Computed values

According to r2SCAN on HSE06 geometries, the (V_Si + B_Si) complex in 3C-carborundum (3C polytype, charge -1, spin 1, about Cs symmetry, nucleus: C with 1 B at 1.66 Å and 2 Si at 1.88 Å, 3.58 Å from the atom with the most spin) (remark: the ground state is unsure; may be spin-contaminated) has a Voronoi spin population of the atom of -0.484 electrons. According to PBEsol on HSE06 geometries, an O vacancy (charge 0; 4.5 Å into the amorphous HfO2 from the SiO2/HfO2 interface nearest the channel's upper face; nearest its centre are Hf at 1.8 Å, Hf at 1.9 Å and O at 2.2 Å) in a stack of HfO2/SiO2/(001) Si heterostructure (remark: atoms' shifts narrowly missed their lab check; one small model of the interface) has a defect-induced initial-state O 1s core-level shift for one atom 3.9 Å from the defect center of -0.03 eV, an initial-state O 1s BE shift due to the defect for the atom with the lower of 2 distinct values 4.0 Å from its center of -0.03 eV, an initial-state O 1s core-electron binding energy shift (ΔCEBE) induced by the defect on one atom lying 4.0 Å from its centre, the higher in value of 2 classes at that radius of 0.17 eV and a defect-induced initial-state Hf 4f core-level shift for one atom 4.0 Å from the defect center of -0.05 eV. According to ωB97X-D3(BJ), the pre-reaction complex of the gas-phase ligand exchange TaHF4 + AlH3 → TaH2F3 + AlH2F (spin singlet) has a distance between the Al and F atoms that become bonded in the reaction of 3.17 Å and an Al-F Mayer bond order (bond formed by the reaction) of 0.00. At the HSE06 hybrid DFT level, an As_i center in rock-salt lead monoselenide shows a d_min(As–Se), q = +3 of 2.46 Å, a d_min(As–Se), q = +1 of 2.54 Å and a d_min(As–Se), q = -1 of 2.32 Å. At the r2SCAN+rVV10 level, the removal of one surface atom as Rh(g) on Rh(100) + 10.5 N/nm² (adsorbed on the bare surface) (1.15 nm² surface cell) (remark: not checked against measurements; a rebuilt layer, which a real surface needn't reach; an upper bound; r2SCAN+rVV10's magnetism here may be an artefact) shows a removal energy at the easiest site found, with any ligands taken from the surface of 6.82 eV. According to RPBE//rev-vdW-DF2, the elementary step SiH3Cl* → SiH3* + Cl* on tetragonal MoSi2(112) (Si termination) with N(CH3)2 pre-adsorbed at 4.0 per nm² (surface cell area 1.24 nm²) (remark: the barrier may be too low, as DFT didn't follow the whole path; the reactant is unbound in this method, so this means little) has a forward activation barrier from the adsorbed reactant of 1.93 eV. At the r2SCAN meta-GGA level, non-polar orthorhombic (Pbcn) HfO2 with S on 6.25% of the anion sites (stress-free, Hf32O60S4 cell) (remark: not checked against measurements) shows a smallest of the three pseudocubic lattice parameters of 5.004 Å, a length of the middle pseudocubic axis of 5.265 Å and a longest pseudocubic axis of 5.739 Å. At the HSE06 hybrid DFT level, the (Sn_Si + Hf_Si) complex in alpha-quartz silicon(IV) oxide (charge +1, spin 1/2, about C1 symmetry, nucleus: O with 1 Si at 1.61 Å and 1 Hf at 1.89 Å, 2.54 Å from the atom with the most spin) shows a p contribution to the site's PAW-sphere spin magnetisation of 0.035 electrons. According to r2SCAN meta-GGA, ZnO in the P63mc structure containing 5.9×10²⁰ bismuth impurities per cubic centimeter on 1.39% of the zinc lattice positions (host at its undoped r2SCAN lattice constants, with an ordered array of neutral impurities) (remark: not checked against measurements) has a mean linear eigenstrain of the cell of 0.316 %, a Δc/c upon cell relaxation of 0.394 %, a fractional change in lattice spacing normal to c if the supercell were relaxed of 0.277 %, a linear lattice strain per unit dopant concentration of 5.37 Å³ and a calculated ΔE_g from dopant-induced strain only of -0.016 eV. According to G0W0@ωB97X-D3(BJ)//ωB97X-D3(BJ), gaseous TeH(NHtBu) (name: (tert-butylamido)hydridotellurium) (remark: not checked against measurements) has a vertical ionization energy from occupied level 2 (counted from the HOMO, degenerate levels as one) of 9.2 eV, a vertical ionization energy from occupied level 3 (counted from the HOMO, degenerate levels as one) of 11.0 eV, a vertical ionization energy from occupied level 4 (counted from the HOMO, degenerate levels as one) of 11.9 eV, a vertical ionization energy from occupied level 5 (counted from the HOMO, degenerate levels as one) of 12.3 eV, a vertical ionization energy from occupied level 6 (counted from the HOMO, degenerate levels as one) of 12.9 eV and a vertical ionization energy from occupied level 7 (counted from the HOMO, degenerate levels as one) of 13.3 eV. At the r2SCAN+rVV10 on rev-vdW-DF2 geometries level, an ordered monolayer of the phosphonic acid C6H6F9O3P (R-PO(OH)2 → RPO3H* + H*, R = 1H,1H,2H,2H-perfluorohexyl, H* on a surface anion) on clean (001) surface of monoclinic WO3 (1.84 molecules per square nanometre, with 1 in the computational cell) (remark: this kind of calculation missed its lab check; such changes were mostly too negative; protons moved, so the layer isn't quite the equation's product) shows a ΔΦ (vacuum level shift, no band bending) of -0.49 eV. At the G0W0@ωB97X-D3(BJ)//ωB97X-D3(BJ) level, gaseous ICl (name: iodine monochloride) (remark: not checked against measurements) shows a vertical ionization energy from occupied level 4 (counted from the HOMO, degenerate levels as one) of 21.7 eV and a vertical ionization energy from occupied level 5 (counted from the HOMO, degenerate levels as one) of 26.3 eV. At the RPBE//r2SCAN+rVV10 level, the reaction Y(dmae)3* + 3 H* (on O) → Y vacancy holding 3 H + Y(dmae)3(g) (dmae = 2-dimethylaminoethoxide) at a top Y atom (originally bonded to 5 O) on clean Y2O3(111), bixbyite (D5_3) structure (1.94 nm² surface cell) (remark: not checked against measurements; a state may be metastable) shows an energy required for desorption of the etch product of 2.73 eV. At the optB88-vdW//rev-vdW-DF2 level, the reaction MoH2Cp2* → MoHCp2* + H* on Mo(321) precovered with 6.6 CO per nm² (1.67 nm² cell) (remark: the same calculation in rev-vdW-DF2 missed its lab check on clean surfaces' barriers) shows an E_TS − E(gas-phase reactant) of -2.92 eV and a ΔΔE_TS (covered − clean, each vs. gas phase) of 1.23 eV. At the rev-vdW-DF2 level, H absorbed interstitially beneath the Si/Ti mixed-terminated (131) surface of C54-type TiSi2 (axes a < b < c, the most weakly bound atom of an adsorbed layer of 9.5 H atoms/nm² (7 per cell), with the others left on the surface, most stable site up to 2.15 Å deep) shows a maximal host-lattice displacement u_max produced jointly by all H atoms in the cell of 0.65 Å and a total host strain energy E_strain from all H atoms in the cell of 0.89 eV. At the r2SCAN on r2SCAN+rVV10 geometries level, a Cl atom (bonded to Ta; Cl-Ta 2.26 Å) of intact adsorbed TaCl5 on bare (100)-oriented germanium surface with asymmetric dimers in a primitive (2×2) pattern (adsorbed at an areal density of 0.78/nm²) (remark: less sure, as electrons probably drifted into a level that the hole pulls down) shows a q_Bader(Cl) with the core hole (hole charge included) of 0.10 e and a gain in QTAIM electron population of the adsorbate due to the core hole (exaggerates the charge transfer) of 0.36.